{"compound": "isolated system of one neutral manganese atom and one neutral palladium atom", "system": "lowest electronic state found", "method": "scalar-relativistic r2SCAN", "energy of the highest occupied orbital at an internuclear distance of 1.2 Å [eV]": -3.64, "energy of the highest occupied orbital at an internuclear distance of 1.3 Å [eV]": -3.73, "energy of the highest occupied orbital at an internuclear distance of 1.4 Å [eV]": -4.05, "energy of the highest occupied orbital at an internuclear distance of 1.5 Å [eV]": -3.98, "energy of the highest occupied orbital at an internuclear distance of 1.6 Å [eV]": -3.93, "energy of the highest occupied orbital at an internuclear distance of 1.8 Å [eV]": -4.24}
{"compound": "isolated system of one neutral titanium atom and one neutral krypton atom", "system": "lowest electronic state found", "method": "scalar-relativistic r2SCAN", "energy of the highest occupied orbital at an internuclear distance of 1.2 Å [eV]": -3.66, "energy of the highest occupied orbital at an internuclear distance of 1.3 Å [eV]": -3.00, "energy of the highest occupied orbital at an internuclear distance of 1.4 Å [eV]": -2.69, "energy of the highest occupied orbital at an internuclear distance of 1.5 Å [eV]": -3.06, "energy of the highest occupied orbital at an internuclear distance of 1.6 Å [eV]": -3.10, "energy of the highest occupied orbital at an internuclear distance of 1.8 Å [eV]": -3.29}